Computed values

formula, space group, system, theory, remark, result
aqueous oxidation of the Ge-Ge bond of GeH2(GeH3)-GeH3 (a cluster model of germanium) by peracetic acid with HF, -, "microsolvated by 3 additional waters, 1 M etchant with its components preassociated, oxidation in a single step", r²SCAN-D4/SMD//B3LYP-D4, "this method missed its lab check; the change with temperature is unreliable; B3LYP-D4 and ωB97M-V disagree, so the saddle may be misplaced; ωB97M-V's barriers for Ge and SiGe are far above those from measured etch rates", "log10 of the Eyring rate per bond in s⁻¹ (80 °C, 1 mol/L of preassociated etchant) -1.6"
surface reaction MoN(ads) → Mo(ads) + N(ads) on Mo(111), -, -, optB88-vdW//rev-vdW-DF2, this method puts whole depositions too far uphill, reaction energy (each species adsorbed separately) -0.28 eV
zinc blende GaAs, -, "Si_Ga, 1E20 defects/cc, defect charge +1, free-carrier scattering off", r²SCAN + T-matrix and Boltzmann transport, this method missed its lab check on dopants that give free carriers; the defect's scattering is probably a little low, mean phonon-defect scattering rate (0.5 THz) 0.0055 ns⁻¹; mean phonon-defect scattering rate (1 THz) 0.11 ns⁻¹; mean phonon-defect scattering rate (1.5 THz) 0.84 ns⁻¹; mean phonon-defect scattering rate (2 THz) 6.9 ns⁻¹; mean phonon-defect scattering rate (3 THz) 46 ns⁻¹; mean phonon-defect scattering rate (4 THz) 4.9 ns⁻¹
O_i point defect near the interface of a-HfO2 on a-In3GaZn2O8, -, "5.9 Å into the amorphous HfO2 from interface 1, bonded to 2 Hf + 1 O at charge +2, bonded to 3 Hf at charge -2, Fermi level at the VBM of amorphous In3GaZn2O8, against O2 molecules", HISS, one site in one model; includes a wider rearrangement of the stack; the defect moves or rebonds away from this site; not converged with the cell's size; not checked against measurements, formation energy (charge +2) -0.59 eV; formation energy (charge -2) 4.50 eV
amorphous indium gallium zinc oxide with an atomic ratio of In:Ga:Zn = 1:3:2, -, "O atom (bonded to 1 In, 1 Ga and 2 Zn at 1.79 to 2.41 Å), pristine structure from quench run 5", r²SCAN, such values missed their lab check; a learned potential made the glass, quadrupole coupling C_Q of ¹⁷O -3.42 MHz; field-gradient asymmetry η 0.68
RhH(PF3)2(ads) → Rh(PF3)2(ads) + H(ads) on RhAl(110) with mixed Al/Rh termination, -, -, rev-vdW-DF2, this method puts whole depositions too far uphill, reaction energy (each species adsorbed separately) -0.25 eV
CaPtSb, Pnma, r2SCAN-optimized geometry with lattice parameters b < a < c, LAK + Boltzmann transport with a constant mean free path, the same calculation in r2SCAN missed its lab check; so anisotropic that a polycrystal's value can lie far from the mean, apparent carrier density from the size of the mean Hall coefficient at 295 K 2.75 ×10²² cm⁻³; Hall mobility at 295 K per nm of mean free path 1.18 cm²/(V s)
non-crystalline Ga2O3, -, "O atom (bonded to 3 Ga; 2.67 Å from the defect) (the lower in coupling of 2 such) at an O vacancy holding two H (charge 0; as two H on metals; the missing O was bonded to 3 Ga; nearest metals Ga at 1.8 Å, Ga at 1.8 Å, Ga at 2.5 Å, Ga at 3.1 Å and Ga at 3.5 Å)", LAK on r²SCAN geometries, such values missed their lab check; a learned potential made the glass, quadrupole coupling C_Q of ¹⁷O -5.87 MHz
isolated Cu adatom at an Bi-alloyed B-type step edge on Cu(111) (Bi in alternate edge sites), -, -, r²SCAN+rVV10, "the adatom is metastable, as it's lower once it enters or rearranges the surface; the adatom is partly embedded, or the surface buckles under it; the added element's arrangement is assumed", energy at the step's foot relative to the terrace -0.532 eV
Si, Fd-3m, "interstitial Fe at the extrinsic stacking fault on (111), charge 0", r²SCAN (VASP), -, magnetic moment of Fe (on the lowest site in or beside the fault) 1.77 μB; magnetic moment of Fe (far from the fault) 2.02 μB
clean Ru(0001) surface, -, "reaction Hf(NMe2)4 → Hf(NMe2)3* + NMe2* (Hf(NMe2)4 = tetrakis(dimethylamido)hafnium) at a full inhibitor layer of 1,2,4-triazole (bound by triazole → C2H3N3*; 3.8 per nm²), lateral cell area 1.57 nm², under 10 Pa of gas", transition-state theory on optB88-vdW//r²SCAN+rVV10, "not checked against measurements; an unconfirmed saddle; the inhibitors move aside, over an unknown barrier; with estimated vibrations", log10 of the rate constant of the reaction from the adsorbed state in s⁻¹ (250 °C) -4.2
amorphous SiO2 (4.1 OH per nm²) with Mo(NtBu)2(NMe2)2 chemisorbed at a surface O-H site as O-Mo(NtBu)2(NMe2)* after loss of one dimethylamine molecule, -, "reaction Mo(NtBu)2(NMe2)* + H2 → MoH(NtBu)2* + HNMe2, lateral cell area 1.45 nm², under 10 Pa of gas", transition-state theory on HSE06-D3(BJ)//r²SCAN+rVV10, not checked against measurements; one patch of a glass that a learned potential made; the slab has a lower form, "log10 of the net rate per site in s⁻¹, ignoring competing reactions (150 °C) -11.7; log10 of the net rate per site in s⁻¹, ignoring competing reactions (250 °C) -8.9; log10 of the net rate per site in s⁻¹, ignoring competing reactions (350 °C) -7.0; log10 of the net rate per site in s⁻¹, ignoring competing reactions (450 °C) -5.7"